Calculations on WPt2Ge3 (No. 26) with DFT (r2SCAN) yield an absorption of a small sphere in water (400 to 700 nm) of 9.6 μm²/μm³ and an absorption of a small sphere in water (700 to 1350 nm) of 3.7 μm²/μm³.
With DFT (r2SCAN), we obtain for CeOF2 (P4/mmm) an electron mass (in the ab plane) of 9.9 m_e.